DFT-r2SCAN run on Pd7S4 in P21212 finished: density of states at the Fermi level = 0.42 per eV per atom
DFT-r2SCAN run on Zr3Rh2PdZnIn2 in Amm2 finished: density of states at the Fermi level = 0.65 per eV per atom
DFT-r2SCAN run on Sc3Au2Ga4 in C2/m finished: density of states at the Fermi level = 0.43 per eV per atom
DFT-r2SCAN run on Ca5Ga9 in Cmcm finished: density of states at the Fermi level = 0.22 per eV per atom